formula  symmetry  case  functional  density of states within about 0.2 eV of the Fermi level [states/eV per atom]
tetragonal SrCaRu₂O₆  I4̄2m, no. 121  ε_[100] = +2%, uniaxial  DFT (PBEsol)  0.805